When CN adsorbed on Mo(110) is calculated with rev-vdW-DF2, the shortest bond from adsorbate C to surface Mo is 2.06 Å, the shortest bond from adsorbate N to surface Mo is 2.08 Å and the C-N bond length within the adsorbate is 1.30 Å.